Simulation summary

α-cristobalite SiO2(101) at a hydroxyl coverage of 4.9 nm⁻² (one OH per silanol Si), reaction O-AlMe(OiPr)* + H2 → O-AlH(OiPr)* + CH4 (co-reactant's ligand exchange; following O-H* + AlMe2(OiPr) → O-AlMe(OiPr)* + CH4; the grafted Al is bonded to one O and one OH of the surface), A_cell = 1.63 nm²
functional: transition-state theory on r2SCAN+rVV10
remark: this method missed its lab check on barriers
log10 of the rate of crossing the barrier in s⁻¹ (from the gas at 1 Torr, per free site, 100 °C): -21.6
log10 of the rate of crossing the barrier in s⁻¹ (from the gas at 1 Torr, per free site, 200 °C): -16.3
log10 of the rate of crossing the barrier in s⁻¹ (from the gas at 1 Torr, per free site, 300 °C): -12.9
log10 of the rate of crossing the barrier in s⁻¹ (from the gas at 1 Torr, per free site, 400 °C): -10.5

Ge(111), with one H on each top Ge atom, etch step (*Ge)3GeCl + HF(g) → (*Ge)2GeClF + *GeH (HF breaking the Ge-Ge back bond), 1.25 nm² cell
functional: transition-state theory on ωB97M-V//r2SCAN+rVV10
remark: r2SCAN+rVV10 missed its lab check on barriers
log10 of the rate of crossing the barrier in s⁻¹ (from the gas at 1 Torr, per free site, 25 °C): -31.5
log10 of the rate of crossing the barrier in s⁻¹ (from the gas at 1 Torr, per free site, 250 °C): -16.8
log10 of the rate of crossing the barrier in s⁻¹ (from the gas at 1 Torr, per free site, 600 °C): -8.8
log10 of the rate constant of crossing the barrier in s⁻¹ (from the adsorbed state, 25 °C): -26.2
log10 of the rate constant of crossing the barrier in s⁻¹ (from the adsorbed state, 250 °C): -9.9